Cr7HoCa8F40 (P-1)
functional: r2SCAN+U
density: 3.29 g/cm^3
energy above the convex hull of competing phases: 28 meV/atom